Formula & Case & Functional & Remark & Result \\
\hline
InGaZnO4 (R3m) with I on 1.56% of the O sites (7.7×10²⁰ cm⁻³) & crystal with Ga and Zn in separate layers, periodic array of neutral dopants, site beside 1 Ga and 3 Zn, at the undoped r2SCAN lattice, no spin-orbit coupling & LAK on r²SCAN geometries & not checked against measurements & cell volume times rms matrix element of the dopant potential between conduction states separated by 0.60 Å⁻¹ and lying 1.09 eV from the band edge 11 eV Å³ \\
F-43m ZnSe containing 6.9×10²⁰ cm⁻³ of Cl_Se defects (3.12% of Se sites) & periodic neutral impurities, r2SCAN lattice of the undoped host, spin-orbit coupling neglected & TASK on r²SCAN geometries & not checked against measurements & cell volume times rms matrix element of the dopant potential between conduction states separated by 0.55 Å⁻¹ and lying 1.38 eV from the band edge 14 eV Å³ \\
GaAlAs2 (P-4m2) doped with tellurium to 6.8×10²⁰ cm⁻³ (3.12% of the arsenic sites) & atomically ordered alloy, neutral dopants on a regular lattice, r2SCAN cell of the dopant-free crystal, SOC off & TASK on r²SCAN geometries & not checked against measurements & cell volume times rms matrix element of the dopant potential between conduction states separated by 1.11 Å⁻¹ and lying 0.00 eV from the band edge 16 eV Å³ \\
HfS2 in space group P-3m1 doped to 1.7×10²¹ cm⁻³ with Cl on the S sublattice (5.56% of sites) & bulk layered structure, periodically repeated neutral impurities, r2SCAN+rVV10 lattice of the pure host, spin-orbit coupling not included & LAK on r²SCAN+rVV10 geometries & not checked against measurements & cell volume times rms matrix element of the dopant potential between conduction states separated by 0.76 Å⁻¹ and lying 0.17 eV from the band edge 18 eV Å³ \\
β-Ga2O3:Y (C2/m, [Y] = 6.3×10²⁰ cm⁻³, on 1.67% of Ga sites) & r2SCAN cell dimensions of the dopant-free crystal, periodic neutral dopants on 6-coordinate sites with O ligands, spin-orbit effects excluded & r2SCAN & not checked against measurements & cell volume times rms matrix element of the dopant potential between conduction states separated by 0.56 Å⁻¹ and lying 0.92 eV from the band edge 27 eV Å³ \\
F-43m CdTe containing 4.5×10²⁰ cm⁻³ of Al_Cd defects (3.12% of Cd sites) & periodic dopant array, charge state q = 0, cell fixed to the undoped r2SCAN+rVV10 lattice, no SOC & TASK on r²SCAN geometries & not checked against measurements & cell volume times rms matrix element of the dopant potential between conduction states separated by 0.48 Å⁻¹ and lying 1.21 eV from the band edge 37 eV Å³ \\
heavily selenium-doped BP (F-43m, 1.3×10²¹ dopant atoms/cm³ on 3.12% of the phosphorus sites) & periodic neutral impurities, r2SCAN lattice of the undoped host, spin-orbit coupling neglected & TASK on r²SCAN geometries & not checked against measurements & cell volume times rms matrix element of the dopant potential between conduction states separated by 0.69 Å⁻¹ and lying 0.04 eV from the band edge 7 eV Å³ \\
F-43m BAs containing 5.7×10²⁰ cm⁻³ of Si_B defects (1.56% of B sites) & periodic neutral impurities, r2SCAN lattice of the undoped host, spin-orbit coupling neglected & HSE06 on r²SCAN geometries & not checked against measurements & cell volume times rms matrix element of the dopant potential between conduction states separated by 0.66 Å⁻¹ and lying 0.01 eV from the band edge 29 eV Å³ \\